Simulation summary

At the evGW0@r²SCAN level, C10H10O4Te2 (P-1) shows a calculated direct band gap of 5.211 eV.